Simulation summary

formula & symmetry & method & remark & energy of mixing from Na2Li2ZrO4 and Na2Li2ZrS4 in the C2/m structure [meV/atom] \\
\hline
Na2Li2ZrS2O2 & C2/m & r2SCAN meta-GGA & doubtful: the cell and its end members may not have kept one structure & 54.42 \\